Simulation summary

According to DD-RSH-CAM with spin-orbit coupling, CdZn4Se4S [Imm2] has a calculated excess of the least direct gap over the band gap by DD-RSH-CAM of 0.00 eV.
According to DD-RSH-CAM with spin-orbit coupling, ordered GeTe0.25Se0.75 [Pmn21] has a calculated excess of the least direct gap over the band gap by DD-RSH-CAM of 0.11 eV.
At the DD-RSH-CAM level, Al4SiC4 [P63mc] shows a calculated excess of the least direct gap over the band gap by DD-RSH-CAM of 0.74 eV.
According to DD-RSH-CAM with spin-orbit coupling, Be2ZnTe3 [Cc] has a calculated excess of the least direct gap over the band gap by DD-RSH-CAM of 0.55 eV.
According to DD-RSH-CAM with spin-orbit coupling, Al4La2Ba6O15 [Cc] has a calculated excess of the least direct gap over the band gap by DD-RSH-CAM of 0.04 eV.
At the DD-RSH-CAM with spin-orbit coupling level, GeSi2Se6 [Ibam] shows a calculated excess of the least direct gap over the band gap by DD-RSH-CAM of 0.18 eV.
At the DD-RSH-CAM with spin-orbit coupling level, wurtzite MgTe shows a calculated excess of the least direct gap over the band gap by DD-RSH-CAM of 0.00 eV.
At the DD-RSH-CAM level, Ti2ON2 [P1] shows a calculated excess of the least direct gap over the band gap by DD-RSH-CAM of 0.00 eV.